DFT results

crystal & space group & system & method & result \\
\hline
Cu2ZnGeTe2S2 & C2, #5 & - & an independent-particle absorption spectrum (r2SCAN, shifted to HSE06's gap) & calculated height of the onset of absorption above the band gap 0.04 eV; birefringence at 589 nm 0.773; refractive index at 589 nm 3.33 \\
chalcopyrite LiGaTe2 & I-42d & gap: HSE06, wavelength: 589, thickness: 500 & an independent-particle absorption spectrum (r2SCAN, shifted to HSE06's gap) & calculated height of the onset of absorption above the band gap 0.15 eV; refractive index at 589 nm 2.88; birefringence at 589 nm 0.072 \\